DFT results

adsorbed CH3CCHCCH3 on Al/Rh-terminated RhAl(110) | r²SCAN+rVV10//rev-vdW-DF2 (remark: the same calculation in rev-vdW-DF2 missed its lab check) | reaction energy of formation from gaseous CH4 and gaseous H2 5.22 eV